DFT results

We ran r2SCAN on a Zn atom (with a share of the trapped electrons; neighbours O at 1.87 Å; nearest metal Zn at 2.45 Å; 3.75 Å from the defect) at an O vacancy holding one H (charge -1; as H on metal; the missing O was bonded to 2 Ga and 1 Zn; nearest metals Ga at 1.6 Å, Zn at 2.0 Å, Ga at 2.9 Å, Zn at 3.0 Å and Zn at 3.3 Å) in amorphous Ga-Zn mixed oxide with a molar Ga-to-Zn ratio of 1:5 (remark: a learned potential made the glass; metals trap two of the electrons, and in HSE06 such forms are almost never as stable as charge +1) and found that its excess s-electron population in the atomic sphere over that of the same atom in the absence of the defect is 0.18.
When a Ga atom (with a share of the trapped electrons; neighbours O at 1.90, 1.93 and 1.94 Å; nearest metal Ga at 2.62 Å; 1.71 Å from the defect) at an O vacancy with one H 2.3 Å away (charge -1; as H on metal; the missing O was bonded to 1 In and 3 Ga; the metals nearest to the vacant site are Ga at 1.6 Å, Ga at 1.7 Å, Ga at 2.3 Å, In at 2.7 Å and Ga at 3.3 Å) in amorphous In-Ga mixed oxide with a molar In-to-Ga ratio of 1:2 is calculated with r2SCAN (remark: a learned potential made the glass; metals trap two of the electrons, and in HSE06 such forms are almost never as stable as charge +1), the excess s-electron population in the atomic sphere over that of the same atom in the absence of the defect is 0.12.
We ran r2SCAN on an In atom (with a share of the trapped electrons; neighbours O at 2.09, 2.15, 2.16 and 2.27 Å; nearest metal In at 2.87 Å; 1.8 Å from the defect) at an O vacancy (charge 0; the missing O was bonded to 3 In and 1 Ga; nearest metals In at 1.8 Å, In at 2.0 Å, Ga at 2.1 Å, In at 2.7 Å and Ga at 3.7 Å) in amorphous In-Ga mixed oxide with a molar In-to-Ga ratio of 3:1 (remark: a learned potential made the glass; it may ionize in a larger cell) and found that its excess s-electron population in the atomic sphere over that of the same atom in the absence of the defect is 0.10.
When an In atom (with a share of the trapped electrons; neighbours O at 2.19 and 2.26 Å; nearest metal Zn at 2.93 Å; 2.32 Å from the defect) at an O vacancy holding one H (charge -1; as H on metal; the missing O was bonded to 1 In and 2 Zn; nearest metals Zn at 1.7 Å, Zn at 1.9 Å, In at 2.3 Å, Ga at 3.3 Å and Ga at 3.7 Å) in amorphous In-Ga-Zn-O (In:Ga:Zn = 1:2:1) is calculated with r2SCAN (remark: a learned potential made the glass; metals trap two of the electrons, and in HSE06 such forms are almost never as stable as charge +1), the excess s-electron population in the atomic sphere over that of the same atom in the absence of the defect is 0.39.
When a Ga atom (with a share of the trapped electrons; neighbours O at 1.89, 1.94 and 2.01 Å; nearest metal Zn at 2.47 Å; 1.8 Å from the defect) at an O vacancy holding one H (charge -1; as H on metal; the missing O was bonded to 1 In, 1 Ga and 1 Zn; nearest metals Zn at 1.5 Å, Ga at 1.8 Å, In at 2.0 Å, Ga at 2.7 Å and Zn at 3.5 Å) in amorphous In-Ga-Zn oxide (In:Ga:Zn = 2:1:1) is calculated with r2SCAN (remark: a learned potential made the glass; the structure isn't a minimum in HSE06; it may ionize in a larger cell; metals trap two of the electrons, and in HSE06 such forms are almost never as stable as charge +1), the excess s-electron population in the atomic sphere over that of the same atom in the absence of the defect is 0.13.
When an In atom (with a share of the trapped electrons; neighbours O at 2.09, 2.10 and 2.11 Å; nearest metal In at 2.74 Å; 1.82 Å from the defect) at an O vacancy (charge 0; the missing O was bonded to 3 In and 1 Zn; nearest metals In at 1.8 Å, In at 2.1 Å, Zn at 2.4 Å, In at 2.4 Å and Ga at 2.9 Å) in amorphous In-Ga-Zn-O (In:Ga:Zn = 3:1:1) is calculated with r2SCAN (remark: a learned potential made the glass), the excess s-electron population in the atomic sphere over that of the same atom in the absence of the defect is 0.14.
We ran r2SCAN on a Ga atom (with a share of the trapped electrons; neighbours O at 1.87, 1.96 and 2.02 Å; nearest metal Ga at 2.53 Å; 5.79 Å from the defect) at interstitial H (charge -1; as a hydroxyl; nearest metals Ga at 2.5 Å, Ga at 2.5 Å, Ga at 2.7 Å, Ga at 2.9 Å and Ga at 3.1 Å) in Ga2O3 (amorphous) (remark: a learned potential made the glass; metals trap two of the electrons) and found that its excess s-electron population in the atomic sphere over that of the same atom in the absence of the defect is 0.18.
When a Ga atom (with a share of the trapped electrons; neighbours O at 1.92, 1.93 and 1.94 Å; nearest metal Zn at 2.49 Å; 1.62 Å from the defect) at an O vacancy holding one H (charge -1; as H on metal; the missing O was bonded to 1 Ga and 2 Zn; nearest metals Ga at 1.6 Å, Zn at 1.7 Å, Zn at 2.3 Å, Zn at 3.1 Å and Zn at 3.2 Å) in amorphous In-Ga-Zn-O (In:Ga:Zn = 1:1:4) is calculated with r2SCAN (remark: a learned potential made the glass; metals trap two of the electrons, and in HSE06 such forms are almost never as stable as charge +1), the excess s-electron population in the atomic sphere over that of the same atom in the absence of the defect is 0.13.
When an In atom (with a share of the trapped electrons; neighbours O at 2.23, 2.27, 2.29 and 2.31 Å; nearest metal Zn at 2.93 Å; 1.93 Å from the defect) at an O vacancy with one H 2.3 Å away (charge -1; as H on metal; the missing O was bonded to 1 In and 3 Zn; the metals nearest to the vacant site are In at 1.9 Å, Zn at 2.0 Å, Zn at 2.2 Å, Zn at 2.2 Å and In at 3.0 Å) in amorphous In-Zn mixed oxide with a molar In-to-Zn ratio of 1:1 is calculated with r2SCAN (remark: a learned potential made the glass; it may ionize in a larger cell; metals trap two of the electrons, and in HSE06 such forms are almost never as stable as charge +1), the excess s-electron population in the atomic sphere over that of the same atom in the absence of the defect is 0.16.
We ran r2SCAN on a Ga atom (with a share of the trapped electrons; neighbours O at 1.87, 1.91 and 1.93 Å; nearest metal Ga at 2.49 Å; 2.54 Å from the defect) at interstitial H (charge -1; as a hydroxyl; nearest metals Ga at 2.5 Å, Zn at 2.6 Å, Zn at 2.8 Å, Zn at 2.8 Å and Ga at 3.1 Å) in amorphous Ga-Zn oxide (Ga:Zn = 1:1) (remark: a learned potential made the glass; metals trap two of the electrons; includes a lasting rearrangement of the glass) and found that its excess s-electron population in the atomic sphere over that of the same atom in the absence of the defect is 0.10.
When a Ga atom (with a share of the trapped electrons; neighbours O at 1.86, 1.87 and 1.88 Å; nearest metal Zn at 2.58 Å; 1.71 Å from the defect) at an O vacancy with one H 2.9 Å away (charge -1; as H on metal; the missing O was bonded to 1 Ga and 3 Zn; the metals nearest to the vacant site are Zn at 1.7 Å, Ga at 1.7 Å, Zn at 1.7 Å, Zn at 2.6 Å and Zn at 2.9 Å) in amorphous In-Ga-Zn-O (In:Ga:Zn = 1:3:6) is calculated with r2SCAN (remark: a learned potential made the glass; metals trap two of the electrons, and in HSE06 such forms are almost never as stable as charge +1), the excess s-electron population in the atomic sphere over that of the same atom in the absence of the defect is 0.08.
We ran r2SCAN on an In atom (with a share of the trapped electrons; neighbours O at 2.14, 2.26, 2.28, 2.34 and 2.39 Å; nearest metal In at 2.86 Å; 2.01 Å from the defect) at an O vacancy holding one H (charge -1; as H on metal; the missing O was bonded to 3 In and 1 Zn; nearest metals In at 2.0 Å, In at 2.0 Å, Zn at 2.3 Å, In at 2.5 Å and In at 3.7 Å) in amorphous In-Ga-Zn-O (In:Ga:Zn = 5:1:3) (remark: a learned potential made the glass; it may ionize in a larger cell; metals trap two of the electrons, and in HSE06 such forms are almost never as stable as charge +1) and found that its excess s-electron population in the atomic sphere over that of the same atom in the absence of the defect is 0.07.
We ran r2SCAN on a Ga atom (with a share of the trapped electrons; neighbours O at 1.86, 1.87 and 2.00 Å; nearest metal Ga at 2.47 Å; 1.52 Å from the defect) at an O vacancy (charge 0; the missing O was bonded to 3 Ga; nearest metals Ga at 1.5 Å, Ga at 1.7 Å, Ga at 2.5 Å, Ga at 3.3 Å and Ga at 3.5 Å) in amorphous In-Ga-Zn oxide (In:Ga:Zn = 1:4:1) (remark: a learned potential made the glass) and found that its excess s-electron population in the atomic sphere over that of the same atom in the absence of the defect is 0.09.
When a Ga atom (with a share of the trapped electrons; neighbours O at 1.88, 1.89 and 1.96 Å; nearest metal Ga at 2.41 Å; 2.7 Å from the defect) at interstitial H (charge -1; as a hydroxyl; nearest metals Ga at 2.3 Å, Ga at 2.5 Å, Ga at 2.6 Å, Ga at 2.7 Å and Ga at 2.7 Å) in amorphous In-Ga mixed oxide with a molar In-to-Ga ratio of 1:5 is calculated with r2SCAN (remark: a learned potential made the glass; metals trap two of the electrons, and in HSE06 such forms are almost never as stable as charge +1; includes a lasting rearrangement of the glass), the excess s-electron population in the atomic sphere over that of the same atom in the absence of the defect is 0.12.
When an In atom (with a share of the trapped electrons; neighbours O at 2.11, 2.14, 2.19 and 2.27 Å; nearest metal In at 2.87 Å; 4.05 Å from the defect) at interstitial H (charge -1; as a hydroxyl; nearest metals Zn at 2.5 Å, Zn at 2.6 Å, In at 2.7 Å, In at 2.7 Å and In at 2.8 Å) in amorphous In-Zn mixed oxide with a molar In-to-Zn ratio of 5:1 is calculated with r2SCAN (remark: a learned potential made the glass; it may ionize in a larger cell; metals trap two of the electrons, and in HSE06 such forms are almost never as stable as charge +1), the excess s-electron population in the atomic sphere over that of the same atom in the absence of the defect is 0.12.
We ran r2SCAN on a Zn atom (with a share of the trapped electrons; neighbours O at 1.94, 1.99 and 2.08 Å; nearest metal Zn at 2.43 Å; 4.3 Å from the defect) at an O vacancy holding one H (charge -1; as H on metal; the missing O was bonded to 2 Ga and 2 Zn; nearest metals Ga at 1.8 Å, Zn at 2.2 Å, Ga at 2.4 Å, Zn at 3.3 Å and Ga at 3.6 Å) in amorphous In-Ga-Zn-O (In:Ga:Zn = 1:3:2) (remark: a learned potential made the glass; metals trap two of the electrons, and in HSE06 such forms are almost never as stable as charge +1) and found that its excess s-electron population in the atomic sphere over that of the same atom in the absence of the defect is 0.06.